First-principles data

Task: estimate the hybrid DFT (HSE06) result for KIBr<sub>2</sub> (R-3m).
Answer: theoretical electronic band gap 2.8 eV

Task: estimate the BLYP+SOC result for Sr<sub>2</sub>CuO<sub>2</sub>F<sub>2</sub> (I4/mmm).
Answer: theoretical electronic band gap 0.0 eV

Q: What does LDA+U+SOC give for EuAg2Zn2 (I4/mmm)?
A: The theoretical electronic band gap is 0.0 eV.

Q: What does DFT (LDA) give for BaPbC4N4S4 (C2)?
A: The theoretical electronic band gap is 2.7 eV.